DFT results

[r2SCAN] Cs3WAsSe3 in Pnma: ρ = 4.67 g/cm³, E_hull (compound itself excluded from the hull) = -23 meV per atom, cohesion energy = 3.55 eV per atom
[r2SCAN] RhHf7V7W5O48 in P1: ρ = 4.79 g/cm³, E_hull (compound itself excluded from the hull) = 16 meV per atom, cohesion energy = 6.59 eV per atom
[r2SCAN] Pt6CuSi in Fm-3m: ρ = 18.09 g/cm³, cohesion energy = 5.57 eV per atom, density of states at the Fermi level = 0.744 per eV per atom
[r2SCAN+U] VAl₃O₆ in P1̄: ρ = 4.23 g/cm³
[r2SCAN+rVV10] HfCs₂I₄Br₂ in P4₂/mnm: ρ = 5.05 g/cm³, E_hull (compound itself excluded from the hull) = 7 meV per atom, cohesion energy = 3.50 eV per atom
[r2SCAN] GaInO₃ in Pnma: ρ = 6.27 g/cm³, E_hull (compound itself excluded from the hull) = 1 meV per atom, cohesion energy = 4.72 eV per atom
[r2SCAN+rVV10] Zn₄Se₃Br₂ in I4̄m2: ρ = 4.96 g/cm³, E_hull (compound itself excluded from the hull) = 4 meV per atom, cohesion energy = 2.86 eV per atom
[r2SCANh] Cu16B15AsSe16S16 in P1: ρ = 5.00 g/cm³